Sc2Si [P63/mmc], on the lattice of Sc2Al | PET-OMAD-S (machine-learned potential) (remark: without LO-TO splitting) | highest optical phonon frequency at Γ: 269 1/cm
Zn2SSe [P3m1, #156], +1.6% biaxial strain in the (0001) plane, other dimensions held | Stillinger-Weber (force field) (remark: without LO-TO splitting) | highest optical phonon frequency at Γ: 432 1/cm